| Compound | Symmetry | Theory | Result |
|---|---|---|---|
| VMgPO2F8 | Cm | r2SCAN+D3(BJ) | lowest optical-branch frequency at the BZ center (negative for an imaginary mode) 34.03 1/cm |
| InAl3PAsSb2 | Cm | DFT-PBEsol | calculated Vickers hardness (empirical relation) 4.755 GPa; longitudinal sound velocity vl (polycrystalline) 4.893 km s⁻¹; shear sound speed (polycrystalline) 2.708 km s⁻¹; Debye temperature derived from elastic moduli 301.8 K |
| cesium rubidium calcium arsenide (CsRbCa2As2) | P4mm | PET-OMat-S (machine-learned potential) | C44 6.28 GPa; Poisson's ratio (Voigt–Reuss–Hill average) 0.277; longitudinal sound velocity vl (polycrystalline) 3.175 km s⁻¹; shear sound speed (polycrystalline) 1.765 km s⁻¹; Debye temperature derived from elastic moduli 175.7 K |
| titanium tantalum nitride (TiTaN) | P4/mmm | PBEsol+DMFT | calculated band gap Eg 0.00 eV |